First-principles data

According to r2SCAN+rVV10, C11H11NO3 (space group P-1) has a cell volume per atom of 9.1 Å³/atom.

At the r2SCAN meta-GGA level, ScYZn4 (space group P6/mmm) shows a cell volume per atom of 18.6 Å³/atom.

At the r2SCAN meta-GGA level, Ba2Ag (space group C2/m) shows a cell volume per atom of 46.3 Å³/atom.

According to r2SCAN meta-GGA, Co3Ge2 (space group P-6m2) has a cell volume per atom of 12.8 Å³/atom.

According to r2SCAN meta-GGA, IrLiSb (space group P4/nmm) has a cell volume per atom of 18.4 Å³/atom.

At the r2SCAN+rVV10 level, AgLaS2SeSr (space group Cmcm) shows a cell volume per atom of 25.9 Å³/atom.

At the r2SCAN meta-GGA level, CaLaPdSi2 (space group C2/m) shows a cell volume per atom of 23.0 Å³/atom.

According to r2SCAN meta-GGA, Pt2YZn5 (space group Immm) has a cell volume per atom of 17.1 Å³/atom.

According to r2SCAN+U, Co2MgMn2O8 (space group Imm2) has a cell volume per atom of 10.2 Å³/atom.

At the r2SCAN meta-GGA level, LaYRuCu (space group F-43m) shows a cell volume per atom of 21.6 Å³/atom.

At the r2SCAN meta-GGA level, Ti4CuZnC2 (space group P-6m2) shows a cell volume per atom of 13.3 Å³/atom.

At the r2SCAN meta-GGA level, CuLa2PtZn4 (space group Amm2) shows a cell volume per atom of 19.5 Å³/atom.

According to r2SCAN meta-GGA, Al3Au2IrZr3 (space group P-62m) has a cell volume per atom of 18.1 Å³/atom.

According to r2SCAN meta-GGA, IrRh (space group R-3m) has a cell volume per atom of 13.9 Å³/atom.

According to r2SCAN meta-GGA, C2P2Ti3V (space group P3m1) has a cell volume per atom of 12.2 Å³/atom.

According to r2SCAN meta-GGA, BCaRu2Zn2 (space group P4/mmm) has a cell volume per atom of 15.8 Å³/atom.

According to r2SCAN+rVV10, CIPu (space group C2/m) has a cell volume per atom of 24.5 Å³/atom.

According to r2SCAN meta-GGA, V6RuGa (space group Pm-3) has a cell volume per atom of 13.3 Å³/atom.

At the r2SCAN meta-GGA level, PtRhRu (space group I4mm) shows a cell volume per atom of 14.2 Å³/atom.

According to r2SCAN meta-GGA, FeHfNaS3 (space group P-1) has a cell volume per atom of 20.0 Å³/atom.

At the r2SCAN+rVV10 level, CoLa2SbZn (space group P4/mmm) shows a cell volume per atom of 25.0 Å³/atom.

At the r2SCAN meta-GGA level, InNb6Si (space group Pm-3) shows a cell volume per atom of 17.6 Å³/atom.

At the r2SCAN meta-GGA level, La2Mn3RhP4 (space group P-4m2) shows a cell volume per atom of 18.3 Å³/atom.

According to r2SCAN meta-GGA, RbTiIO6 (space group P312) has a cell volume per atom of 16.3 Å³/atom.